First-principles data

HfNbAs (Pnma)
functional: r2SCAN meta-GGA
Nb–As nearest-neighbor distance: 2.61 Å
Hf–As nearest-neighbor distance: 2.76 Å

Zr3P2 (Pnma, orthorhombic)
functional: r2SCAN meta-GGA
Zr–P nearest-neighbor distance: 2.64 Å

Ra3In2O6 (I4/mmm)
functional: r2SCAN meta-GGA
In–O nearest-neighbor distance: 2.08 Å
Ra–O nearest-neighbor distance: 2.71 Å

La3NpO4Cl4 (P4mm, tetragonal)
functional: r2SCAN meta-GGA
Np–O nearest-neighbor distance: 2.37 Å
La–O nearest-neighbor distance: 2.38 Å
Np–Cl nearest-neighbor distance: 3.09 Å
La–Cl nearest-neighbor distance: 3.15 Å

Ti6PtZn5 (Cmmm)
functional: r2SCAN meta-GGA
Ti–Zn nearest-neighbor distance: 2.74 Å
Ti–Pt nearest-neighbor distance: 2.75 Å

Hf2Zr4Al3N3 (C2/c, monoclinic)
functional: r2SCAN meta-GGA
Hf–N nearest-neighbor distance: 2.22 Å
Zr–N nearest-neighbor distance: 2.27 Å
Hf–Al nearest-neighbor distance: 2.94 Å

ordered CaPt2Ga1.5Al0.5 (P-4m2, tetragonal)
functional: r2SCAN meta-GGA
Pt–Ga nearest-neighbor distance: 2.50 Å
Pt–Al nearest-neighbor distance: 2.53 Å
Ca–Ga nearest-neighbor distance: 3.17 Å

MgCrSe2 (P4/mmm)
functional: r2SCAN meta-GGA
Cr–Se nearest-neighbor distance: 2.70 Å
Mg–Se nearest-neighbor distance: 2.70 Å

NaCaPuCl6 (P-31c, trigonal)
functional: r2SCAN+rVV10
Ca–Cl nearest-neighbor distance: 2.72 Å
Pu–Cl nearest-neighbor distance: 2.73 Å
Na–Cl nearest-neighbor distance: 2.83 Å

Ca2AuP (P21/m)
functional: r2SCAN meta-GGA
Au–P nearest-neighbor distance: 2.94 Å
Ca–P nearest-neighbor distance: 2.98 Å

Rh2MnGa (Fm-3m, cubic)
functional: r2SCAN meta-GGA
Rh–Ga nearest-neighbor distance: 2.61 Å
Rh–Mn nearest-neighbor distance: 2.61 Å

ThPtPb (F-43m)
functional: r2SCAN meta-GGA
Pt–Pb nearest-neighbor distance: 2.97 Å
Th–Pt nearest-neighbor distance: 2.97 Å

SrZnCmRuO6 (Pc, monoclinic)
functional: r2SCAN meta-GGA
Ru–O nearest-neighbor distance: 1.94 Å
Zn–O nearest-neighbor distance: 2.06 Å
Cm–O nearest-neighbor distance: 2.34 Å
Sr–O nearest-neighbor distance: 2.45 Å

Hf4AlGeN2 (P-6m2, hexagonal)
functional: r2SCAN meta-GGA
Hf–N nearest-neighbor distance: 2.24 Å
Hf–Ge nearest-neighbor distance: 2.81 Å
Hf–Al nearest-neighbor distance: 2.93 Å

Ba8Ti3Nb4O24 (P3m1, trigonal)
functional: r2SCAN meta-GGA
Nb–O nearest-neighbor distance: 1.84 Å
Ti–O nearest-neighbor distance: 1.93 Å
Ba–O nearest-neighbor distance: 2.66 Å

ZrTi2Pt4Sb4 (I-42m, tetragonal)
functional: r2SCAN meta-GGA
Pt–Sb nearest-neighbor distance: 2.63 Å
Ti–Pt nearest-neighbor distance: 2.64 Å
Zr–Pt nearest-neighbor distance: 2.68 Å

C6H20N2S6 (P2/c, monoclinic)
functional: r2SCAN+rVV10
H–N nearest-neighbor distance: 1.07 Å
C–H nearest-neighbor distance: 1.09 Å
S–S nearest-neighbor distance: 2.04 Å

CsKPdF6 (P3m1, trigonal)
functional: r2SCAN meta-GGA
Pd–F nearest-neighbor distance: 1.92 Å
K–F nearest-neighbor distance: 2.81 Å
Cs–F nearest-neighbor distance: 3.01 Å

V6RhGa (Pm-3, cubic)
functional: r2SCAN meta-GGA
V–V nearest-neighbor distance: 2.35 Å
V–Rh nearest-neighbor distance: 2.65 Å
V–Ga nearest-neighbor distance: 2.66 Å

Ba2Sr8In (C2/m, monoclinic)
functional: r2SCAN meta-GGA
Sr–In nearest-neighbor distance: 3.39 Å
Sr–Sr nearest-neighbor distance: 3.85 Å
Ba–Sr nearest-neighbor distance: 4.02 Å

VHSe (P21/m, monoclinic)
functional: r2SCAN+rVV10
V–H nearest-neighbor distance: 1.82 Å
V–Se nearest-neighbor distance: 2.39 Å

ScNi5P2 (Immm, orthorhombic)
functional: r2SCAN meta-GGA
Ni–P nearest-neighbor distance: 2.14 Å
Sc–P nearest-neighbor distance: 2.75 Å

Ir3AuBi8 (R-3, rhombohedral)
functional: r2SCAN+rVV10
Ir–Bi nearest-neighbor distance: 2.69 Å
Au–Bi nearest-neighbor distance: 2.92 Å

PrPt (Cmcm)
functional: r2SCAN meta-GGA
Pt–Pt nearest-neighbor distance: 2.98 Å
Pr–Pt nearest-neighbor distance: 3.01 Å

Sc2VInN (P4/mmm, tetragonal)
functional: r2SCAN meta-GGA
V–N nearest-neighbor distance: 2.08 Å
Sc–N nearest-neighbor distance: 2.22 Å
Sc–In nearest-neighbor distance: 3.04 Å

La2TiPt4Sn3 (P-4m2, tetragonal)
functional: r2SCAN meta-GGA
Pt–Sn nearest-neighbor distance: 2.61 Å
Ti–Pt nearest-neighbor distance: 2.65 Å
La–Sn nearest-neighbor distance: 3.44 Å

HfTiNb2 (F-43m)
functional: r2SCAN meta-GGA
Hf–Nb nearest-neighbor distance: 2.91 Å
Hf–Ti nearest-neighbor distance: 2.91 Å
Ti–Nb nearest-neighbor distance: 2.91 Å

Rb2Pt(CN)4 (Imma, orthorhombic)
functional: r2SCAN meta-GGA
C–N nearest-neighbor distance: 1.16 Å
Pt–C nearest-neighbor distance: 1.98 Å
Rb–N nearest-neighbor distance: 2.99 Å

MnPt3Zn2 (P4/mmm, tetragonal)
functional: r2SCAN meta-GGA
Pt–Zn nearest-neighbor distance: 2.66 Å
Mn–Pt nearest-neighbor distance: 2.71 Å

Th3Bi4 (I-43d, cubic)
functional: r2SCAN+rVV10
Th–Bi nearest-neighbor distance: 3.28 Å

Li3Co3MnO8 (C2/m)
functional: r2SCAN+U
Co–O nearest-neighbor distance: 1.89 Å
Mn–O nearest-neighbor distance: 1.90 Å
Li–O nearest-neighbor distance: 2.08 Å

Ag2GeO4 (Fddd, orthorhombic)
functional: r2SCAN meta-GGA
Ge–O nearest-neighbor distance: 1.77 Å
Ag–O nearest-neighbor distance: 2.11 Å